DFT results

Within PBEsol, the band of the symmetric C-H stretch of CH3 bonded to N (2 modes per cell) at the reacting site after the step SiMe3(NMe2) → SiMe3* + NMe2* on clean α-quartz SiO2(0001), its surface capped by siloxane (Si-O-Si) bridges (simulation cell of 1.4 nm²) (remark: not checked against measurements; the product may have lower forms; rough, from few k-points) is found to have an in-plane infrared intensity Ix + Iy per cell of 63 km/mol. The band of the scissor of NH2 bonded to Si (one mode per cell) at the reacting site before the step N-H* + B2H6 → N-B2H5* + H2 on β-Si3N4(0001) with 6.0 NH2 and 6.0 NH per nm² (1.5 nm² cell) was studied in PBEsol (remark: not checked against measurements; rough, from few k-points), where its in-plane infrared intensity Ix + Iy per cell equals 6.0 km/mol. The band of the Si-Si stretch of SiH3 bonded to Si (mixed with the motion of the slab's own bonds; 2 modes per cell) at the reacting site after the step Si2H6(g) → SiH3* + SiH3* (at the two atoms of one dimer (bare Si and bare Si)) on otherwise hydrogen-saturated 2×1 silicon (001) surface (simulation cell of 2.4 nm²) was studied in rev-vdW-DF2 (remark: not checked against measurements; the product may have lower forms), where its IIR per cell (E ⊥ surface) equals 0.0 km/mol.